crystal & space group & theory & result \\
\hline
potassium sodalite (K$_4$Al$_3$Si$_3$O$_{12}$Cl) & - & DFT (r2SCAN) & electron effective mass 0.53 electron masses \\
RaGa$_2$GeS$_6$ & P1 & DFT (r2SCAN) & energy above hull 0.0 meV/atom; cohesive energy 3.99 eV/atom; density 4.33 g/cm³; formation energy with spin-orbit coupling -1.110 eV/atom \\